Computed values

Within r²SCAN+rVV10 on rescaled r²SCAN geometries, interstitial N in RhAl (Pm-3m) (most stable site, N taken from NH3 with release of H2) (remark: not checked against measurements) is found to have a solution energy (without zero-point energy) of 3.88 eV and a solution energy (with zero-point energy from r2SCAN) of 3.46 eV. the gas-phase reaction RhCp(CO)2 + H2 → RhH(CO)2 + CpH was studied in ωB97M(2)//PBE0-D3(BJ) (remark: not checked against measurements; the saddle lies below the separated products; oxidative addition wasn't searched), where its activation enthalpy at 298 K (one step, from separated reactants) equals 165.6 kJ/mol. Si adatom on free-standing monolayer 2H-MoS<sub>2</sub> was studied in dielectric-dependent range-separated hybrid r²SCAN, where its highest stable charge equals 2 e and its lowest stable charge equals 0.00 e. Within rev-vdW-DF2, surface-bound NO on silicon-terminated CoSi<sub>2</sub>(111) (remark: this method missed its lab check) is found to have an adsorption energy (negative if bound) of -1.74 eV and a formation energy (against NH3(g), H2O(g) and H2(g)) of 2.48 eV. The etch step (*O)3SiF + NH3(g) → (*O)2SiF(NH2) + *OH (NH3 breaking the Si-O back bond) on noncrystalline SiO<sub>2</sub> surface with 4.1 OH per 100 Å² (at the Si atom initially bonded to one F (1.58 Å) and three O (1.60, 1.61, 1.63 Å), 1.61 Å bond cleaved, 1.45 nm² surface cell) was studied in HSE06-D3(BJ)//r²SCAN+rVV10 with a ωB97M-V cluster correction (remark: r2SCAN+rVV10 missed its lab check on barriers; a higher saddle may lie on the way; one patch of a glass that a learned potential made; one site of one small amorphous model; the reference surface relaxed to a lower form; the surface is metastable, as it has a lower form), where its activation barrier (from the adsorbed state) equals 1.07 eV, its transition-state energy (relative to the separated reactants) equals 0.41 eV and its reverse barrier equals 1.09 eV. Within r²SCAN ΔSCF on r²SCAN+rVV10 geometries, an N atom (bonded to H and 2 C, and to W of the surface) of intact adsorbed imidazole on uncovered (110) face of tungsten (0.88 nm⁻² coverage) (remark: not checked against measurements) is found to have a core-level N 1s binding-energy shift (relative to N bonded to H and 2 C in gaseous imidazole, after adding the adsorbate-free surface's work function) of -2.05 eV, an initial-state part of the N 1s shift (relative to N bonded to H and 2 C in gaseous imidazole, after adding the adsorbate-free surface's work function) of 1.06 eV and a final-state (screening) part of the N 1s shift (relative to N bonded to H and 2 C in gaseous imidazole, after adding the adsorbate-free surface's work function) of -3.11 eV. AlN (P63mc) (wurtzite structure, in shear on (10-11) along [-12-10], other stresses relaxed) was studied in r²SCAN, where its strain energy (at 21% shear strain) equals 171.7 meV/atom, its strain energy (at 24.5% shear strain) equals 224.4 meV/atom, its strain energy (at 26.2% shear strain) equals 251.0 meV/atom and its strain energy (at 28% shear strain) equals 276.5 meV/atom. Within RPBE on r²SCAN geometries, a substitutional Si atom (Si<sub>Zr</sub>) in hexagonal zirconium (Zr) (P6<sub>3</sub>/mmc) (remark: not checked against measurements) is found to have a solution energy (against bulk Si) of -0.88 eV. the dissociation step *CHCCHCHC → *CCHCHC + *CH on the (10-11) facet of Ru was studied in rev-vdW-DF2 (remark: this method missed its lab check), where its activation barrier from the adsorbed reactant equals 0.57 eV. an isolated system of two neutral lithium atoms (lowest-energy electronic solution found, vs. two non-interacting atoms) was studied in scalar-relativistic LDA (remark: not checked against measurements), where its interaction energy (1.2 Å apart) equals 3.690 eV, its interaction energy (1.3 Å apart) equals 2.856 eV, its interaction energy (1.4 Å apart) equals 2.149 eV, its interaction energy (1.5 Å apart) equals 1.534 eV, its interaction energy (1.6 Å apart) equals 1.000 eV and its interaction energy (1.8 Å apart) equals 0.161 eV. Within PBEsol on HSE06 geometries, a vacancy–vacancy defect pair (V<sub>As</sub>–V<sub>Ga</sub>) in zinc-blende gallium monoarsenide (spin-1/2 center with charge -1, near-Cs symmetry) (remark: this charge is never the stable one) is found to have a net spin on all the As atoms of 0.31 electrons and a net spin on all the Ga atoms of 0.69 electrons. An In atom (bonded to 5 O; 2.63 Å from the defect) at an O vacancy (charge +2; the missing O was bonded to 3 In; nearest metals In at 2.3 Å, In at 2.5 Å, In at 2.6 Å, In at 2.6 Å and Ga at 3.5 Å) in a-In-Ga-O (cation ratio In:Ga = 3:1) was studied in r²SCAN (remark: such values missed their lab check, which had only other elements; a learned potential made the glass), where its quadrupole coupling C_Q of ¹¹⁵In equals 283 MHz and its field-gradient asymmetry η equals 0.32. Within ωB97M-V//ωB97X-D3(BJ), the gas-phase ion-pair formation e⁻ + 1,4-C6H4F2 → C6H3F2⁺ (SMILES Fc1[c]cc(F)cc1) + H⁻ + e⁻ (parent molecule: 1,4-difluorobenzene) (remark: not checked against measurements) is found to have a thermochemical threshold energy at 0 K of 13.28 eV. L12 Cu<sub>3</sub>Au (Pm-3m) (orientation-averaged, single crystal, diffuse surface scattering (p = 0)) was studied in RPBE + a Boltzmann size-effect model (remark: not checked against measurements; its bulk resistivity comes from a calculation that missed its lab check), where its thin-film resistivity at 295 K (5 nm thick) equals 11.5 μΩ cm, its thin-film resistivity at 295 K (10 nm thick) equals 7.70 μΩ cm, its thin-film resistivity at 295 K (20 nm thick) equals 5.59 μΩ cm and its thin-film resistivity at 295 K (50 nm thick) equals 4.20 μΩ cm. one Pd atom on free-standing graphene with a single C vacancy, at 6% biaxial tension was studied in HSE06+rVV10 on r²SCAN+rVV10 geometries (remark: the same calculation in r2SCAN+rVV10 missed its lab check), where its binding energy (at its deepest site, against the free atom, positive if bound) equals 6.15 eV, its energy relative to the free atom (at the transition state for passing through) equals -4.89 eV, its energy relative to an adatom on the pristine sheet (at its deepest site) equals -4.56 eV and its energy relative to an adatom on the pristine sheet (at the transition state for passing through) equals -3.31 eV. An In atom (neighbours O at 2.13, 2.13, 2.18, 2.21 and 2.23 Å; H at 1.86 Å; nearest metal Ga at 3.13 Å; 1.86 Å from the defect) at an O vacancy holding one H (charge -1; as H on metal; the missing O was bonded to 3 In and 1 Ga; nearest metals In at 1.6 Å, In at 1.7 Å, In at 2.5 Å, In at 3.3 Å and In at 3.4 Å) in amorphous indium gallium zinc oxide with an atomic ratio of In:Ga:Zn = 4:1:1 was studied in r²SCAN (remark: not checked against measurements; a learned potential made the glass; it may ionize in a larger cell; metals trap two of the electrons, and in HSE06 such forms are almost never as stable as charge +1; without the cell's charged background, about 0.2 eV higher per unit of positive charge; with the core hole its sign may differ), where its initial-state In 1s binding-energy shift (relative to its element's mean in the defect-free film) equals -0.05 eV and its initial-state In 1s binding-energy shift (relative to the same atom without the defect) equals 0.07 eV.